First-principles data

Task: estimate the DFT (r2SCAN) result for TaNbAuZn (Cmm2, No. 35).
Answer: D(EF) 0.51 per eV per atom

Task: estimate the DFT (r2SCAN) result for Zr2PtZn16 (R3m, No. 160).
Answer: D(EF) 0.29 per eV per atom

Q: What does DFT (r2SCAN) give for CaPtSn4 (P21/m)?
A: The D(EF) is 0.37 per eV per atom.

Task: estimate the DFT (r2SCAN) result for Ba4PdZn3 (Pmm2, No. 25).
Answer: D(EF) 0.84 per eV per atom

Q: What does r2SCAN+rVV10 give for AuTeSe (P3m1, No. 156)?
A: The D(EF) is 0.42 per eV per atom.

Task: estimate the DFT (r2SCAN) result for ScRu2Ge2 (I4/mmm, No. 139).
Answer: D(EF) 0.51 per eV per atom

Task: estimate the DFT (r2SCAN) result for Sr2NiRhZn6 (Fm-3m, No. 225).
Answer: D(EF) 0.30 per eV per atom

Task: estimate the DFT (r2SCAN) result for Y3ZrZn4 (P4/mmm, No. 123).
Answer: D(EF) 0.75 per eV per atom

Task: estimate the DFT (r2SCAN) result for ordered SrMg0.2Zn0.8 (P4/mmm, No. 123).
Answer: D(EF) 0.70 per eV per atom

Q: What does DFT (r2SCAN) give for Hf2FePt9 (P4/mmm, No. 123)?
A: The D(EF) is 0.34 per eV per atom.

Task: estimate the DFT (r2SCAN) result for MgPtSbO6 (P-31c).
Answer: D(EF) 0.31 per eV per atom

Task: estimate the DFT (r2SCAN) result for Ca4InGa3 (Pmm2).
Answer: D(EF) 0.42 per eV per atom

Q: What does DFT (r2SCAN) give for ZrNbGe (Pnma, No. 62)?
A: The D(EF) is 0.51 per eV per atom.

Q: What does DFT (r2SCAN) give for Au6In (R-3, No. 148)?
A: The D(EF) is 0.31 per eV per atom.

Q: What does DFT (r2SCAN) give for RhAg3Zn4 (P4/mmm)?
A: The D(EF) is 0.25 per eV per atom.

Q: What does DFT (r2SCAN) give for SrMnIrSi2 (I-4m2, No. 119)?
A: The D(EF) is 0.36 per eV per atom.

Q: What does DFT (r2SCAN) give for Au3SnBi (P21/c, No. 14)?
A: The D(EF) is 0.37 per eV per atom.

Q: What does DFT (r2SCAN) give for Fe14CoSi (Cmmm, No. 65)?
A: The D(EF) is 0.52 per eV per atom.

Task: estimate the DFT (r2SCAN) result for ordered TiTa0.8Nb0.2 (C2/m, No. 12).
Answer: D(EF) 1.42 per eV per atom

Task: estimate the DFT (r2SCAN) result for Ti2CuIn (P4/mmm, No. 123).
Answer: D(EF) 0.60 per eV per atom

Task: estimate the r2SCAN+rVV10 result for EuSb2F12 (C2, No. 5).
Answer: D(EF) 0.18 per eV per atom

Q: What does DFT (r2SCAN) give for MnPtZn2 (Pmmn, No. 59)?
A: The D(EF) is 0.28 per eV per atom.

Q: What does DFT (r2SCAN) give for Sr2NiRh3Ga4 (P-4m2, No. 115)?
A: The D(EF) is 0.40 per eV per atom.

Task: estimate the DFT (r2SCAN) result for Ru3Rh (P-6m2, No. 187).
Answer: D(EF) 0.79 per eV per atom